compound & space group & case & theory & average distance between the defect Si atom and 4 neighboring N atoms [Å] & total magnetic moment (spin contribution) [Bohr magnetons] \\
\hline
wurtzite gallium nitride & P6$_{3}$mc, #186 & Si$_\text{Ga}$–Mg$_\text{Ga}$ complex, q = 0, point group C1 & r²SCAN & 1.776 & 0 \\